{"formula": "Li4OBr2", "sg": "I4/mmm", "case": "(110) in-plane biaxial strain of +2%", "xc": "AM05", "remark": "doubtful", "m_h* (harmonic average over directions) [mₑ]": 2.328}
{"formula": "C10H10O2S2", "sg": "C2/c", "case": "(010) in-plane biaxial strain of -1.5%", "xc": "r2SCAN+rVV10", "remark": "doubtful", "m_h* (harmonic average over directions) [mₑ]": 3.552}
{"formula": "Rb3TcO4", "sg": "I-42m", "case": "under uniaxial strain of +2% in the [100] direction", "xc": "r2SCAN", "remark": "doubtful", "m_h* (harmonic average over directions) [mₑ]": 5.587}
{"formula": "SiAsS3", "sg": "C2/m", "xc": "LDA (VWN)", "m_h* (harmonic average over directions) [mₑ]": 1.077}
{"formula": "In2Ga3Al2N7", "sg": "R3m", "xc": "r2SCAN", "m_h* (harmonic average over directions) [mₑ]": 0.565}
{"formula": "La2ScAlSe6", "sg": "Fm-3m", "xc": "AM05", "m_h* (harmonic average over directions) [mₑ]": 0.407}
{"formula": "KTlO", "sg": "C2/m", "case": "+0.8% uniaxial strain along [100]", "xc": "GLLB-SC", "m_h* (harmonic average over directions) [mₑ]": 1.814}
{"formula": "C4H4FN3O", "sg": "P21/c", "case": "at 6 GPa", "xc": "SCAN", "m_h* (harmonic average over directions) [mₑ]": 3.728}
{"formula": "C6Br4O6Ru2", "sg": "C2/m", "case": "sheared by +3.6% between the [100] and [010] axes", "xc": "GAM", "remark": "doubtful", "m_h* (harmonic average over directions) [mₑ]": 5.893}
{"formula": "ordered In0.5Al0.5P0.5As0.5", "sg": "P3m1", "case": "uniaxial ε_[1-100] = +3%, ε_⊥ = 0", "xc": "MGGAC", "m_h* (harmonic average over directions) [mₑ]": 0.317}
{"formula": "ordered Mg0.8Zn0.2S0.8Se0.2", "sg": "R3m", "xc": "r2SCAN", "m_h* (harmonic average over directions) [mₑ]": 0.477}
{"formula": "BeMnTe2", "sg": "I-42d", "xc": "LDA", "m_h* (harmonic average over directions) [mₑ]": 0.875, "largest local magnetic moment (spin contribution) [Bohr magnetons]": 3.734}
{"formula": "ScInAlN3", "sg": "P3m1", "case": "under uniaxial strain of -2.4% in the [0001] direction", "xc": "PBEsol", "m_h* (harmonic average over directions) [mₑ]": 0.541, "strain energy per atom [meV per atom]": 2.850, "σ_uniaxial (tensile > 0) [GPa]": -2.559}
{"formula": "InAl7As7Bi", "sg": "Cm", "xc": "r2SCAN", "m_h* (harmonic average over directions) [mₑ]": 0.351}
{"formula": "Bi2InS4I", "sg": "C2/m", "case": "(001) in-plane biaxial strain of -1.5%", "xc": "PBEsol", "m_h* (harmonic average over directions) [mₑ]": 0.637, "strain energy per atom [meV per atom]": 3.174, "⟨σ_∥⟩ (tension positive) [GPa]": -1.254}
{"formula": "IrPTe", "sg": "P2_1/c", "xc": "PBEsol", "m_h* (harmonic average over directions) [mₑ]": 0.351, "polycrystalline shear modulus in the Voigt-Reuss-Hill approximation [GPa]": 92.82, "Young's modulus (Voigt–Reuss–Hill average) [GPa]": 233.6, "VRH Poisson's ratio": 0.258, "polycrystalline P-wave velocity [km s⁻¹]": 5.277}
{"formula": "NaSrHfNbO6", "sg": "F-43m", "xc": "PBEsol", "remark": "doubtful", "m_h* (harmonic average over directions) [mₑ]": 1.467}
{"formula": "NaAlGeSe4", "sg": "I-4", "xc": "HSEsol", "remark": "doubtful", "m_h* (harmonic average over directions) [mₑ]": 1.246}
{"formula": "Al8PAs3Sb4", "sg": "C2", "case": "+1.5% uniaxial strain along [010], other dimensions held", "xc": "optB88-vdW", "m_h* (harmonic average over directions) [mₑ]": 0.224}
{"formula": "M'-LuTaO4", "sg": "P2/c", "xc": "PBEsol", "m_h* (harmonic average over directions) [mₑ]": 1.914, "median of the energy distribution of optical transitions [eV]": 8.469}
{"formula": "Ga2Si2O7", "sg": "C2/m", "case": "-2.4% uniaxial strain along [001]", "xc": "LDA", "m_h* (harmonic average over directions) [mₑ]": 1.502}
{"formula": "Zn3TlInSe6", "sg": "R3", "xc": "vdW-DF2", "m_h* (harmonic average over directions) [mₑ]": 0.225}
{"formula": "ZnTiO3 (zinc metatitanate)", "sg": "I4/mcm", "xc": "WC", "remark": "doubtful", "m_h* (harmonic average over directions) [mₑ]": 0.601}
{"formula": "C13H6Se12", "sg": "P-1", "xc": "rVV10", "remark": "doubtful: the gap is so narrow that the bands may be inverted", "m_h* (harmonic average over directions) [mₑ]": 0.851}